Calculated properties

Q: What does r2SCAN+rVV10 give for calcium bismuth antimonide (Ca2BiSb) (R3m)?
A: The C_abs/V of a small sphere in water (400–700 nm) is 9.1 μm²/μm³ and the C_abs/V of a small sphere in water (700–1350 nm) is 1.3 μm²/μm³.

Q: What does r2SCAN+rVV10 give for Y8Ge3CTe4 (R-3m)?
A: The C_abs/V of a small sphere in water (400–700 nm) is 13 μm²/μm³ and the C_abs/V of a small sphere in water (700–1350 nm) is 5.2 μm²/μm³.

Q: What does r2SCAN+rVV10 give for Tl3Ca2CeSe6 (C2/m)?
A: The C_abs/V of a small sphere in water (400–700 nm) is 9.6 μm²/μm³ and the C_abs/V of a small sphere in water (700–1350 nm) is 6.4 μm²/μm³.

Q: What does r2SCAN meta-GGA give for the Sr-Au-In compound Sr3Au4In (Immm)?
A: The C_abs/V of a small sphere in water (400–700 nm) is 28 μm²/μm³ and the C_abs/V of a small sphere in water (700–1350 nm) is 10 μm²/μm³.

Q: What does r2SCAN meta-GGA give for lithium lanthanum rhodium boride (Li2La2Rh4B) (I4/mmm)?
A: The C_abs/V of a small sphere in water (400–700 nm) is 12 μm²/μm³ and the C_abs/V of a small sphere in water (700–1350 nm) is 5.3 μm²/μm³.

Task: estimate the r2SCAN meta-GGA result for Zr8Cu3Ag (P4/mmm).
Answer: C_abs/V of a small sphere in water (400–700 nm) 13 μm²/μm³ and C_abs/V of a small sphere in water (700–1350 nm) 4.5 μm²/μm³

Task: estimate the r2SCAN meta-GGA result for ScSn (Cmcm).
Answer: C_abs/V of a small sphere in water (400–700 nm) 13 μm²/μm³ and C_abs/V of a small sphere in water (700–1350 nm) 6.8 μm²/μm³

Q: What does r2SCAN meta-GGA give for the Ca-Cu-Sn compound Ca3Cu2Sn3 (C2/m)?
A: The C_abs/V of a small sphere in water (400–700 nm) is 22 μm²/μm³ and the C_abs/V of a small sphere in water (700–1350 nm) is 5.5 μm²/μm³.

Task: estimate the r2SCAN meta-GGA result for SrPt2As2 (P4/nmm).
Answer: C_abs/V of a small sphere in water (400–700 nm) 25 μm²/μm³ and C_abs/V of a small sphere in water (700–1350 nm) 6.4 μm²/μm³

Q: What does r2SCAN meta-GGA give for the Mg-Zn-In compound Mg10Zn3In3 (P-62m)?
A: The C_abs/V of a small sphere in water (400–700 nm) is 6.7 μm²/μm³ and the C_abs/V of a small sphere in water (700–1350 nm) is 1.7 μm²/μm³.

Task: estimate the r2SCAN meta-GGA result for NbRhPdAu (I-4m2).
Answer: C_abs/V of a small sphere in water (400–700 nm) 8.0 μm²/μm³ and C_abs/V of a small sphere in water (700–1350 nm) 3.0 μm²/μm³

Task: estimate the r2SCAN meta-GGA result for yttrium scandium selenide (Y2ScSe3) (Immm).
Answer: C_abs/V of a small sphere in water (400–700 nm) 48 μm²/μm³ and C_abs/V of a small sphere in water (700–1350 nm) 7.8 μm²/μm³

Task: estimate the r2SCAN meta-GGA result for the Mg-Pd-In compound Mg2PdIn5 (Cmcm).
Answer: C_abs/V of a small sphere in water (400–700 nm) 6.8 μm²/μm³ and C_abs/V of a small sphere in water (700–1350 nm) 1.6 μm²/μm³

Q: What does r2SCAN meta-GGA give for Y2Pt9Al (Cmmm)?
A: The C_abs/V of a small sphere in water (400–700 nm) is 15 μm²/μm³ and the C_abs/V of a small sphere in water (700–1350 nm) is 4.3 μm²/μm³.

Task: estimate the r2SCAN meta-GGA result for the Pt-Cu-Zn compound Pt15CuZn4 (P4/mmm).
Answer: C_abs/V of a small sphere in water (400–700 nm) 15 μm²/μm³ and C_abs/V of a small sphere in water (700–1350 nm) 3.2 μm²/μm³

Task: estimate the r2SCAN meta-GGA result for the Sc-Mg-Ru-Rh compound Sc5Mg2RuRh2 (P4/mbm).
Answer: C_abs/V of a small sphere in water (400–700 nm) 17 μm²/μm³ and C_abs/V of a small sphere in water (700–1350 nm) 4.7 μm²/μm³

Task: estimate the r2SCAN meta-GGA result for V5GaAl2 (I4/mmm).
Answer: C_abs/V of a small sphere in water (400–700 nm) 12 μm²/μm³ and C_abs/V of a small sphere in water (700–1350 nm) 4.5 μm²/μm³

Task: estimate the r2SCAN meta-GGA result for yttrium gallium silicide (Y2Ga3Si) (Pmm2).
Answer: C_abs/V of a small sphere in water (400–700 nm) 14 μm²/μm³ and C_abs/V of a small sphere in water (700–1350 nm) 3.9 μm²/μm³

Task: estimate the r2SCAN meta-GGA result for the Ba-Sr-Au compound Ba4SrAu4 (C2/m).
Answer: C_abs/V of a small sphere in water (400–700 nm) 62 μm²/μm³ and C_abs/V of a small sphere in water (700–1350 nm) 7.3 μm²/μm³

Q: What does r2SCAN meta-GGA give for Ag6SF5 (C2/m)?
A: The C_abs/V of a small sphere in water (400–700 nm) is 9.6 μm²/μm³ and the C_abs/V of a small sphere in water (700–1350 nm) is 6.7 μm²/μm³.

Task: estimate the r2SCAN meta-GGA result for Mg6AgZn (I4/mmm).
Answer: C_abs/V of a small sphere in water (400–700 nm) 5.4 μm²/μm³ and C_abs/V of a small sphere in water (700–1350 nm) 1.6 μm²/μm³

Task: estimate the r2SCAN meta-GGA result for Th4Sb3N4 (Amm2).
Answer: C_abs/V of a small sphere in water (400–700 nm) 8.5 μm²/μm³ and C_abs/V of a small sphere in water (700–1350 nm) 8.9 μm²/μm³

Q: What does r2SCAN+rVV10 give for calcium copper silicide (Ca2CuSi) (R3m)?
A: The C_abs/V of a small sphere in water (400–700 nm) is 35 μm²/μm³ and the C_abs/V of a small sphere in water (700–1350 nm) is 8.3 μm²/μm³.

Task: estimate the r2SCAN meta-GGA result for LaRh6Ge3Sb (P-6m2).
Answer: C_abs/V of a small sphere in water (400–700 nm) 14 μm²/μm³ and C_abs/V of a small sphere in water (700–1350 nm) 4.4 μm²/μm³